{"formula": "BiCrO3 (bismuth chromite)", "sg": "R3c, rhombohedral", "case": "gap: G0W0, wavelength: 193, thickness: 500", "xc": "r²SCAN+U with independent particles and G0W0's gap, where absorption reaches 1 per μm", "remark": "by direct transitions alone, 0.16 eV above the indirect gap", "photon energy at which the absorption coefficient reaches 1 μm⁻¹ [eV]": 3.01}